Computed values

Formula & System & Method & Remark & A_iso(¹³⁹La) [MHz] & Lanthanum-139 axial hyperfine parameter b (with A∥ = a + 2b) [MHz] \\
\hline
hexagonal La2O3 & Ge–Ge complex (Ge_La–Ge_La), charge +1, spin 1/2, about C1 symmetry, nucleus: La with 7 O at 2.31 to 3.03 Å, 4.89 Å from the atom with the most spin & HSE06 hybrid DFT & this charge is never the stable one; the isotropic part lacks core polarization & 13.0 & 2.37 \\